Q: What does PET-OMat-S (machine-learned potential) give for monoclinic Cr2Ta2C3 [C2/m]?
A: The volume is 11.0 Å³/atom.

Q: What does r²SCAN give for cubic Ba3NF3 [Pm-3m]?
A: The volume is 23.9 Å³/atom.

Q: What does r²SCAN+rVV10 give for monoclinic Cu2CdSiSSe3 [Cm] (ε_[100] = -0.8%, uniaxial)?
A: The volume is 21.2 Å³/atom.

Task: estimate the HSE06 result for orthorhombic PbHg4S5 [Imm2].
Answer: volume 27.7 Å³/atom

Q: What does EAM (force field) give for tetragonal AgCo7 [P4/mmm]?
A: The volume is 12.0 Å³/atom.

Q: What does PBEsol give for LiVF6 [C2/m] (-1.2% uniaxial strain along [001])?
A: The volume is 13.3 Å³/atom.

Q: What does r²SCAN give for tetragonal CdGe4Te5 [I4/mmm]?
A: The volume is 26.9 Å³/atom.

Task: estimate the PBEsol result for cubic MgAl [Pm-3m].
Answer: volume 19.0 Å³/atom